First-principles data

Sr3O2Cl2 (space group #166) by r²SCAN+rVV10 → density 3.93 g/cm³, energy above competing phases 186 meV/atom, cohesive energy 4.86 eV/atom
RbNb3O2N4 (space group #15) by r²SCAN+rVV10 → density 4.93 g/cm³, cohesive energy 6.24 eV/atom
bismuth iron oxide BiFeO3 (space group #62) by r²SCAN+U → density 7.70 g/cm³; vs measured: BiFeO3 (R3c): density 8.37 g/cm³
Ba(PF6)2 (space group #113) by r²SCAN+rVV10 → density 3.34 g/cm³, energy above competing phases 23 meV/atom, cohesive energy 4.51 eV/atom
cesium lithium cadmium telluride CsLiCd2Te3 (space group #25) by DFT-r2SCAN → density 5.06 g/cm³, energy above competing phases 65 meV/atom, cohesive energy 2.47 eV/atom
cesium indium oxide CsInO2 (space group #129) by DFT-r2SCAN → density 5.71 g/cm³, energy above competing phases 53 meV/atom, cohesive energy 3.82 eV/atom
LiAg2VO4 (space group Pmn21) by r²SCAN+rVV10 → density 5.43 g/cm³, energy above competing phases 26 meV/atom, cohesive energy 4.72 eV/atom
sodium rhodium arsenide NaRhAs (space group #14) by DFT-r2SCAN → density 5.97 g/cm³, energy above competing phases 14 meV/atom, cohesive energy 3.71 eV/atom, states at Fermi level 0.04 per eV per atom
cesium nickel oxide Cs3NiO4 (space group #11) by DFT-r2SCAN → density 4.69 g/cm³, energy above competing phases 57 meV/atom, cohesive energy 3.44 eV/atom
Li3IrO4 (space group C2/m) by DFT-r2SCAN → density 6.39 g/cm³, cohesive energy 4.56 eV/atom
BaBeI4 (space group P4/nbm) by r²SCAN+rVV10 → density 4.80 g/cm³, cohesive energy 3.29 eV/atom
filled skutterudite CeFe4P12 (space group #204) by DFT-r2SCAN → density 5.22 g/cm³, energy above competing phases -42 meV/atom, cohesive energy 4.32 eV/atom